We ran r²SCAN+D3(BJ) on Zr4S3OH4Br4 (R3m) and found that its formation energy from the elements is -1.62 eV atom⁻¹.

When Nb on the Pd site (Nb_Pd) in δ-Pd2Al3 (substitution level 1/18) is calculated with HSE06, the near-Fermi-level density of states (DOS, window half-width ≈ 0.4 eV) is 0.263 states/eV per atom.